DFT results

We ran r2SCAN on a sheet of Sr2ZnO2I2 and found that its IP is 5.47 eV.

We ran LDA on an ultrathin sheet of Sc2BiSbTe6 (Pm) (number of layers: 2) (remark: doubtful) and found that its IP is 3.94 eV.

When the Cs2AgVS4 (010) surface (Fddd) (d_slab = 17.4 Å) is calculated with LDA, the IP is 4.48 eV.

We ran PBEsol on the BaSrPBr (11-20) surface (R3m) (d_slab = 6.8 Å) and found that its IP is 3.05 eV.

We ran r2SCAN on the (010) surface of Cs2CaCd2S4 (C2/m) (8.4 Å film) and found that its IP is 4.28 eV.

We ran r2SCAN on the Li4BaAs2 (11-20) surface (R-3m) (d_slab = 11.1 Å) and found that its IP is 3.72 eV.

We ran LDA on the Ga2STe2 (100) surface (Imm2) (d_slab = 8.2 Å) and found that its IP is 5.50 eV.

We ran PBEsol+D3(BJ)+U+SOC on the NaGdSe2 (11-20) surface (R-3m) (d_slab = 4.1 Å) and found that its IP is 5.39 eV.

We ran optB88-vdW on the ordered Si0.5Ge0.5 (001) surface (C2/m) (H-passivated thin film, t = 6.7 Å) (remark: doubtful: the cell's symmetry or starting geometry may have kept it from a lower structure) and found that its IP is 5.31 eV.

We ran HISS on the Ga4AlN2As3 (11-20) surface (R3m) (d_slab = 3.7 Å) and found that its IP is 6.20 eV.

We ran HSE06 on the rhombohedral sodium azide (10-10) surface (d_slab = 5.3 Å) and found that its IP is 4.93 eV.

We ran PBEsol on the Cs2TlRuF6 (110) surface (Fm-3m) (d_slab = 6.5 Å) and found that its IP is 3.43 eV.

When the RbY2TlS4 (11-20) surface (P-6m2) (d_slab = 4.0 Å) is calculated with PBEsol, the IP is 5.26 eV.

We ran HSE06 on the AgInSeTe (010) surface (Cc) (d_slab = 13.3 Å) and found that its IP is 5.84 eV.

We ran SCAN on a neutral Mo-site vacancy (VMo) in a sheet of hafnium molybdate (HfMo2O8) (33-site supercell) (remark: doubtful) and found that its IP is 8.23 eV.

We ran LDA on an ultrathin sheet of HfSSe (C2/m) (1-layer slab) and found that its IP is 6.00 eV.

When the YLuO3 (0001) surface (R-3) (d_slab = 9.9 Å) is calculated with HSE06, the IP is 4.43 eV.

When an ultrathin sheet of indium(III) telluride (In2Te3) is calculated with TASK, the IP is 5.40 eV.

When the (001) surface of Ba3SiO (Pnma) (14.8 Å film) is calculated with r2SCAN+rVV10, the IP is 1.82 eV.

When an ultrathin sheet of PtSSe (Cm) (number of layers: 2) is calculated with HISS+SOC (remark: doubtful: this k-mesh is coarse for a metal), the IP is 5.84 eV.

When the MgCdSSe (010) surface (Pmc2_1) (d_slab = 14.4 Å) is calculated with r2SCAN, the IP is 6.38 eV.

We ran TASK on an ultrathin sheet of MgCd2Cl6 (C2/m) (number of layers: 2) and found that its IP is 8.56 eV.

When the ordered Hg0.5Zn0.5S (11-20) surface (R3m) (d_slab = 7.9 Å) is calculated with r2SCAN, the IP is 6.12 eV.

We ran r2SCAN+D3(BJ) on the (11-20) surface of SrPtPoO6 (P312) (8.1 Å film) and found that its IP is 5.97 eV.